Calculations on an adatom of Ti on free-standing monolayer GaS with rev-vdW-DF2 (remark: the same atoms are lower as another defect; an unsure charge correction; such values missed their lab check) yield a trap level E_t − E_v (-/2-) of 2.72 eV, a trap depth E_c − E_t (-/2-) of -0.29 eV and a vacuum-aligned ε(-1/-2) of -3.73 eV.

With HSE06 hybrid DFT, we obtain for Sb replacing one Sn atom in isolated 1L puckered SnSe (remark: one charge is never the lowest in HSE06 (negative U); such values missed their lab check) a trap level E_t − E_v (+/0) of 1.18 eV, a trap depth E_c − E_t (+/0) of 0.42 eV, a vacuum-aligned ε(+1/0) of -3.59 eV, a trap level E_t − E_v (0/-) of 0.87 eV, a trap depth E_c − E_t (0/-) of 0.73 eV and a vacuum-aligned ε(0/-1) of -3.91 eV.

With HSE06 hybrid DFT, we obtain for Al_i in o-hafnia (Pca2_1, no. 29) (remark: a lower state may be missing; the host's gap may be too narrow; this method missed its lab check) a trap level E_t − E_v (3+/+) of 4.58 eV, a trap depth E_c − E_t (3+/+) of 1.49 eV, a trap level E_t − E_v (+/-) of 5.06 eV and a trap depth E_c − E_t (+/-) of 1.01 eV.

With HSE06 on r²SCAN geometries, we obtain for an Ir atom inserted into amorphous HfO2 (energetically preferred site of each cell, arithmetic mean over cells) (remark: not checked against measurements; a learned potential made the glass) a trap level E_t − E_v (3+/+) of 2.40 eV and a trap level E_t − E_v (+/-) of 3.68 eV.

Calculations on interstitial P in 3C-SiC (F-43m) with G0W0@r²SCAN + r²SCAN relaxation energies (remark: a lower state may be missing; not converged with the cell's size; not checked against measurements) yield a trap level E_t − E_v (2+/+) of 1.28 eV and a trap level E_t − E_v (+/0) of 1.97 eV.

With HSE06 hybrid DFT, we obtain for Mg_W in tungstenite (tungsten disulphide) (P6_3/mmc, no. 194) a trap level E_t − E_v (0/-) of 0.26 eV, a trap depth E_c − E_t (0/-) of 1.33 eV, a trap level E_t − E_v (-/2-) of 0.95 eV and a trap depth E_c − E_t (-/2-) of 0.64 eV.

Calculations on Cl_S–V_S complex with both defects in the same S plane of free-standing monolayer 2H-MoS2 with HSE06 hybrid DFT (remark: such values missed their lab check) yield a trap level E_t − E_v (+/0) of 0.79 eV, a trap depth E_c − E_t (+/0) of 1.43 eV, a vacuum-aligned ε(+1/0) of -5.58 eV, a trap level E_t − E_v (0/-) of 1.92 eV, a trap depth E_c − E_t (0/-) of 0.30 eV and a vacuum-aligned ε(0/-1) of -4.46 eV.

Calculations on C_N in YAl3N4 (Cm, no. 8) (ordered alloy, 2a site coordinated by 2 Al and 2 Y at an average distance of 1.99 Å) with G0W0@r²SCAN + r²SCAN relaxation energies (remark: the host's gap may be too narrow; not converged with the cell's size; not checked against measurements) yield a trap level E_t − E_v (0/-) of 2.30 eV.

With r²SCAN with HSE06 band edges, we obtain for Ir on Ti's site in rutile TiO2 (P42/mnm) (remark: spin-orbit coupling matters here, and is left out; less sure for a partly filled d or f shell; the host's gap is unsure) a trap level E_t − E_v (3+/2+) of 0.57 eV, a trap depth E_c − E_t (3+/2+) of 2.81 eV, a trap level E_t − E_v (2+/+) of 1.03 eV, a trap depth E_c − E_t (2+/+) of 2.34 eV, a trap level E_t − E_v (+/0) of 1.54 eV and a trap depth E_c − E_t (+/0) of 1.84 eV.

Calculations on S_N in beta-silicon nitride (P6_3/m, no. 176) (3-fold Si-coordinated N site, mean distance 1.74 Å, total magnetic moment 0 μB for q = -1 and 1 μB for q = -2, metastable configuration for q = -1) with DD-r²SCAN (remark: it has rearranged away from the named sites; one charge is never the lowest (negative U)) yield a trap level E_t − E_v (-/2-) of 4.92 eV and a trap depth E_c − E_t (-/2-) of 2.03 eV.

Calculations on Ta_In in ordered In0.125Al0.875N (Cm, no. 8) (ordered alloy) with G0W0@r²SCAN + r²SCAN relaxation energies (remark: spin-orbit coupling matters here, and is left out; less sure for a partly filled d or f shell; the host's gap may be too narrow; not converged with the cell's size; not checked against measurements) yield a trap level E_t − E_v (2+/+) of 3.64 eV.

Calculations on Ta_Mo–H_ad complex in free-standing monolayer 2H-MoSe2 with r²SCAN+rVV10+SOC (remark: the same atoms are lower as another defect; such values missed their lab check) yield a trap level E_t − E_v (0/-) of 1.57 eV, a trap depth E_c − E_t (0/-) of -0.11 eV and a vacuum-aligned ε(0/-1) of -3.91 eV.